First-principles data

CGeSn2 [P63mc] by PET-OMat-S (machine-learned potential) (remark: without LO-TO splitting) => maximum zone-center phonon frequency (no LO-TO splitting) 498 cm^-1
GePt2Si [Pmc21] by GGA-PBE (remark: without LO-TO splitting) => maximum zone-center phonon frequency (no LO-TO splitting) 373 cm^-1
CoFe3NiPt [P3m1] by PET-OMat-S (machine-learned potential) (remark: without LO-TO splitting) => maximum zone-center phonon frequency (no LO-TO splitting) 259 cm^-1
SeTe2Zn3 [P3m1] by PET-OMAD-S (machine-learned potential) (remark: without LO-TO splitting) => maximum zone-center phonon frequency (no LO-TO splitting) 215 cm^-1
CdS4SeZn4 [R3m] by PET-OMAD-S (machine-learned potential) (remark: without LO-TO splitting) => maximum zone-center phonon frequency (no LO-TO splitting) 333 cm^-1
WMoSe2Te2 [Pmn21] by PBE+D3(BJ) (remark: without LO-TO splitting) => maximum zone-center phonon frequency (no LO-TO splitting) 298 cm^-1
SeTe4Zn5 [Imm2] by PET-OMat-S (machine-learned potential) (remark: without LO-TO splitting) => maximum zone-center phonon frequency (no LO-TO splitting) 200 cm^-1
Al5AsP4 [Imm2] by PET-OMAD-S (machine-learned potential) (remark: without LO-TO splitting) => maximum zone-center phonon frequency (no LO-TO splitting) 439 cm^-1
MgCd3SSe3 [R3m] by SevenNet-l3i5 (machine-learned potential) (remark: without LO-TO splitting) => maximum zone-center phonon frequency (no LO-TO splitting) 280 cm^-1
PdBiSb [P-1] by PET-OMat-S (machine-learned potential) (remark: without LO-TO splitting) => maximum zone-center phonon frequency (no LO-TO splitting) 161 cm^-1
AgAs2Co [P-3m1] by GGA-PBE (remark: without LO-TO splitting) => maximum zone-center phonon frequency (no LO-TO splitting) 221 cm^-1
AlAs5Ga3In [Imm2] by PET-MAD-S 1.6 (machine-learned potential) (remark: without LO-TO splitting) => maximum zone-center phonon frequency (no LO-TO splitting) 375 cm^-1
RbBa2PCl2 [P-6m2] by PET-OMAD-S (machine-learned potential) (remark: without LO-TO splitting) => maximum zone-center phonon frequency (no LO-TO splitting) 276 cm^-1
AsNb2P [Imm2] by PET-OMat-S (machine-learned potential) (remark: without LO-TO splitting) => maximum zone-center phonon frequency (no LO-TO splitting) 358 cm^-1
Mo3N2Ti [Imm2] by GGA-PBEsol (remark: without LO-TO splitting) => maximum zone-center phonon frequency (no LO-TO splitting) 647 cm^-1
InNi2Sb [Pmn21] by PET-OMat-S (machine-learned potential) (remark: without LO-TO splitting) => maximum zone-center phonon frequency (no LO-TO splitting) 221 cm^-1
Rb2CaHfSe4 [C2/m] by GGA-PBEsol (remark: without LO-TO splitting) => maximum zone-center phonon frequency (no LO-TO splitting) 220 cm^-1
AlIn4P4Sb [Cm] by MACE-MPA-0 (machine-learned potential) (remark: without LO-TO splitting) => maximum zone-center phonon frequency (no LO-TO splitting) 405 cm^-1
C2Si5Sn [Cm] by PET-OMAD-S (machine-learned potential) (remark: without LO-TO splitting) => maximum zone-center phonon frequency (no LO-TO splitting) 734 cm^-1
GaAlSe3 [Cm] by PET-MAD-S 1.6+D3(BJ) (machine-learned potential) (remark: without LO-TO splitting) => maximum zone-center phonon frequency (no LO-TO splitting) 408 cm^-1
Al2As4In3P [R3m] by GGA-PBE (remark: without LO-TO splitting) => maximum zone-center phonon frequency (no LO-TO splitting) 361 cm^-1
LaSi2Ti [Pmn21] by PET-MAD-S 1.6 (machine-learned potential) (remark: without LO-TO splitting) => maximum zone-center phonon frequency (no LO-TO splitting) 341 cm^-1
AlGaLi2O4 [C2/m] by MACE-MPA-0 (machine-learned potential) (remark: without LO-TO splitting) => maximum zone-center phonon frequency (no LO-TO splitting) 617 cm^-1
BiSb3Se2Te4 [Cm] by PET-OMat-S+D3(BJ) (machine-learned potential) (remark: without LO-TO splitting) => maximum zone-center phonon frequency (no LO-TO splitting) 175 cm^-1
HfN3Zr2 [Immm] by GGA-PBE (remark: without LO-TO splitting) => maximum zone-center phonon frequency (no LO-TO splitting) 497 cm^-1
Bi2GeSe2Te2 [R3m] by LDA (remark: without LO-TO splitting) => maximum zone-center phonon frequency (no LO-TO splitting) 191 cm^-1
Ga3SeTe2 [Cm] by PET-OMat-S+D3(BJ) (machine-learned potential) (remark: without LO-TO splitting) => maximum zone-center phonon frequency (no LO-TO splitting) 282 cm^-1
KAg2SbTe4 [I-42m] by SevenNet-l3i5 (machine-learned potential) (remark: without LO-TO splitting) => maximum zone-center phonon frequency (no LO-TO splitting) 174 cm^-1
AlAsGa2P2 [P3m1] by GGA-PBE (remark: without LO-TO splitting) => maximum zone-center phonon frequency (no LO-TO splitting) 419 cm^-1
Cd2S3TeZn2 [P3m1] by PET-OMAD-S+D3(BJ) (machine-learned potential) (remark: without LO-TO splitting) => maximum zone-center phonon frequency (no LO-TO splitting) 335 cm^-1
Ni3P2Cl2 [C2/m] by GGA-PBE (remark: without LO-TO splitting) => maximum zone-center phonon frequency (no LO-TO splitting) 373 cm^-1
Hg3SeTe4Zn2 [Cm] by GGA-PBE (remark: without LO-TO splitting) => maximum zone-center phonon frequency (no LO-TO splitting) 170 cm^-1